Computed values

Os (0001)/tetragonal HfO<sub>2</sub> (101) stack
functional: r2SCAN+rVV10
closest atomic contact across the interface: 2.10 Å
potential step due to the interface dipole: 0.73 eV

TbMg (110)/rhombohedral Ga<sub>2</sub>O<sub>3</sub> (01-12) stack
functional: r2SCAN+rVV10
closest atomic contact across the interface: 2.04 Å
potential step due to the interface dipole: 0.02 eV